compound; symmetry; system; method; remark; result
SiH2Cl2 adsorbed on β-Si3N4(0001) with 6.0 Si-H and 6.0 NH per nm²; -; coverage 0.67 per nm², intact; ωB97M-V//r²SCAN+rVV10; not checked against measurements; adsorption energy, defined as E(adsorbate/surface) − E(surface) − E(free adsorbate) -0.49 eV
non-crystalline In–Ga–Zn oxide with [In]:[Ga]:[Zn] = 4:2:3; -; "Zn atom (bonded to 3 O; to 4 O without the defect; 3.77 Å from the defect) at an O vacancy with one H 2.7 Å away (charge -1; as H on metal; the missing O was bonded to 1 In, 1 Ga and 1 Zn; the metals nearest to the vacant site are Zn at 1.8 Å, In at 1.8 Å, In at 2.8 Å, In at 2.9 Å and Ga at 3.1 Å)"; LAK on r²SCAN geometries; "such values missed their lab check; a learned potential made the glass; metals trap two of the electrons, and in HSE06 such forms are almost never as stable as charge +1"; QCC C_Q for Zn-67 48.2 MHz
monoclinic ZrO2; P2_1/c; Nb-Si pair (NbZr–SiZr), charge 0, spin 1/2, about C1 symmetry, nucleus: O with 1 Nb at 2.00 Å and 2 Zr at 2.11 to 2.19 Å, 2.0 Å from the atom with the most spin; r²SCAN on HSE06 geometries; -; "¹⁷O quadrupolar coupling constant CQ -1.48 MHz; net spin within the atom's Voronoi cell 0.032 electrons"
wurtzite GaN; P6_3mc; Hg dopant on a Ga site (HgGa), charge +1, spin 1, about Cs symmetry, nucleus: Hg with 4 N at 2.12 to 2.29 Å, part of the defect, 2.28 Å from the atom with the most spin; DD-PBE0 on HSE06 geometries; the isotropic part lacks core polarization; "A_iso(¹⁹⁹Hg) -1286 MHz; anisotropic ¹⁹⁹Hg hyperfine constant b (A∥ = a + 2b) -36.7 MHz"
pre-reactive complex for gas-phase ligand exchange between NiCl2 and SiH(CH3)3 to form NiHCl and SiCl(CH3)3; -; triplet state; r²SCAN-D4//ωB97X-D3(BJ); not checked against measurements; ΔH(298 K) relative to separated reactants -65.4 kJ mol⁻¹
ZrSiO4; I4_1/amd; La-H pair (La_{Zr}–H_{i}), charge +2, spin 1, about C1 symmetry, nucleus: Zr with 8 O at 2.05 to 2.31 Å, 8.31 Å from the atom with the most spin; DD-PBE0 on HSE06 geometries; the defect's images may have set the spin's place; "e²qQ/h (⁹¹Zr) -27.1 MHz; net spin within the atom's Voronoi cell -0.014 electrons"
ordered Hf0.5Zr0.5O2; Pc; N-Si pair (NO–SiHf), polar orthorhombic phase, Hf and Zr in alternate (001) planes, charge 0, spin 1/2, on the O site with 2 Hf and 1 Zr at a mean 2.11 Å, about C1 symmetry, nucleus: Zr with 6 O at 2.11 to 2.31 Å and 1 N at 2.32 Å, 2.32 Å from the atom with the most spin; r²SCAN on HSE06 geometries; this charge is never the stable one; "e²qQ/h (⁹¹Zr) -31.2 MHz; net spin within the atom's Voronoi cell -0.009 electrons"
MFM capacitor at 0 V (ferroelectric: Pca21 Hf0.5Zr0.5O2 (001), both electrodes: Rh (001)); -; film thickness 8 cation planes, chemically ordered alloy, face-centered cubic rhodium strained in-plane to match the film, atomically sharp interfaces, single-domain state, P measured from cubic fluorite; PBEsol on r²SCAN+rVV10 geometries; "not checked against measurements; the electrode is strained by up to 6.2%; an electrode reconstructed"; out-of-plane electric field in the film (negative when opposite to the polarization) 3.7 MV/cm
hydroxylated (101) face of α-cristobalite (SiO2) bearing 4.9 Q³ silanols per nm²; -; etch step (*O)3SiF + HCl(g) + NH3(g) → (*O)2SiClF + *OH + NH3(g) (HCl breaking the Si-O back bond, with NH3 as the proton's relay), 1.63 nm² surface cell; HSE06-D3(BJ)//r²SCAN+rVV10 with a CCSD(T) cluster correction; "r2SCAN+rVV10 missed its lab check on barriers; a higher saddle may lie on the way; the saddle covers only a later part of the step"; saddle-point energy relative to the separated-reactant asymptote 0.41 eV
non-crystalline In–Ga–Zn oxide with [In]:[Ga]:[Zn] = 5:1:6; -; O atom (bonded to 1 In and 3 Zn at 2.00 to 2.11 Å), no defects, quench #5; LAK on r²SCAN geometries; "such values missed their lab check; a learned potential made the glass"; ¹⁷O quadrupolar coupling constant C_Q 1.02 MHz
zinc-blende Si0.5Ge0.5; -; B-Sb pair (BSi–SbSi), alloy with long-range order, defect charge 0, defect symmetry Cs; HSE06 at r²SCAN's lattice; -; mean B–Ge distance over 4 neighbors of the defect B atom in a 64-site cell with one k-point 2.139 Å
a-InGaZnO4; -; reaction Ga-O + CH3OH → Ga-OCH3 + H-O of one molecule with one Ga-O bond, product, at a typical 2.01 Å Ga–O bond, attacked Ga bonded to 5 O, leaving O to 2 Ga and 2 Zn at 89°, 106° and 126° to the bond; r²SCAN+rVV10; "a learned potential made the glass; other bonds change too; the molecule falls apart with no barrier"; "Ga–O distance (attacked atom to leaving atom) 3.23 Å; distance of the molecule's oxygen atom from the attacked gallium atom 1.88 Å; d(O_molecule–H_transferred) 1.36 Å; r(leaving O···transferred H) 1.04 Å"
gaseous SeCl(OtBu); -; name: (tert-butoxo)chloroselenium; binary-encounter-Bethe (BEB) theory on Hartree-Fock orbitals with an ωB97M-V threshold; this method missed its lab check; peak electron-impact TICS 18.3 Å²
amorphous In-Ga oxide (In:Ga = 2:1); -; "O atom (of a hydroxyl; neighbours In at 2.09 Å (which has 5 O), In at 2.12 Å (6 O); H at 0.981 Å; 0.98 Å from the defect) at an O vacancy holding two H (charge +2; as one H on metal and a hydroxyl; the missing O was bonded to 2 In and 2 Ga; nearest metals Ga at 1.9 Å, In at 2.2 Å, In at 2.3 Å, Ga at 3.3 Å and Ga at 3.5 Å)"; HSE06 on r²SCAN geometries; "such values missed their lab check; a learned potential made the glass; the sign means little, as η is near 1"; "¹⁷O quadrupolar coupling constant C_Q 6.44 MHz; EFG asymmetry parameter η 0.81"
sphalerite-type GaN with Li and Nb occupying 16.7% and 16.7% of the cation sublattice, respectively; -; fully relaxed, single Ga32Li8Nb8N48 SQS; PBEsol; not checked against measurements; energy relative to the wurtzite phase -18.8 meV per formula unit
non-crystalline In–Ga–Zn oxide with [In]:[Ga]:[Zn] = 5:1:3; -; "O atom (bonded to 4 In; 3.23 Å from the defect) at interstitial H (charge +1; as a hydroxyl; nearest metals In at 2.5 Å, Ga at 2.5 Å, Zn at 2.9 Å, In at 2.9 Å and In at 3.1 Å)"; HSE06 on r²SCAN geometries; "such values missed their lab check; a learned potential made the glass; includes a lasting rearrangement of the glass"; ¹⁷O quadrupolar coupling constant C_Q 3.12 MHz